formula	space group	functional	density of states N(E) averaged over approximately E$_F$ ± 0.2 eV [states/eV per atom]	Fermi-surface average of v$_F$ [10⁵ m/s]	G$_{VRH}$ [GPa]	E$_{VRH}$ [GPa]	Poisson's ratio (Hill)	aggregate compressional wave velocity V$_P$ [km s⁻¹]
NiZnGa	Pmmm, no. 47	PBEsol	0.377	7.103	56.24	145.8	0.296	5.146